trigonal Mg$_{3}$Y$_{3}$PdGa$_{2}$ (P31m)
functional: r²SCAN+SOC
D(E) averaged from about 0.4 eV below to about 0.4 eV above E$_{F}$: 0.670 states/eV per atom

monoclinic ordered Ta$_{0.5}$Nb$_{0.5}$AlF$_{5}$ (C2/m)
functional: DFT (r2SCAN)
remark: doubtful: the cells may differ in a second way, such as a distortion that only some of them made, so their differences needn't come from the stated change
D(E) averaged from about 0.4 eV below to about 0.4 eV above E$_{F}$: 0.834 states/eV per atom

A15 Nb$_{3}$Sb
functional: DFT (r2SCAN)
D(E) averaged from about 0.4 eV below to about 0.4 eV above E$_{F}$: 0.667 states/eV per atom

rutile VO$_{2}$ (P4$_{2}$/mnm)
functional: r²SCAN-L
D(E) averaged from about 0.4 eV below to about 0.4 eV above E$_{F}$: 0.515 states/eV per atom
spin polarization ratio near the Fermi energy: 96.78 %
max. atomic spin moment m$_{s}$: 1.079 μB

orthorhombic ordered VMoGe$_{1.5}$Si$_{2.5}$ (Amm2)
functional: rev-vdW-DF2
D(E) averaged from about 0.4 eV below to about 0.4 eV above E$_{F}$: 0.364 states/eV per atom

monoclinic Sc$_{4}$GeS$_{2}$ (P2$_{1}$/m), Sc$_\text{Ge}^{0}$ center, 28-atom cell
functional: HSEsol
D(E) averaged from about 0.4 eV below to about 0.4 eV above E$_{F}$: 0.450 states/eV per atom

orthorhombic Sc$_{5}$SbBi$_{4}$ (Immm), V$_\text{Bi}^{0}$ center (site 2 of 2), 30-atom cell
functional: r²SCAN+SOC
D(E) averaged from about 0.4 eV below to about 0.4 eV above E$_{F}$: 0.316 states/eV per atom

h-TiAl$_{2}$
functional: vdW-DF
D(E) averaged from about 0.4 eV below to about 0.4 eV above E$_{F}$: 0.486 states/eV per atom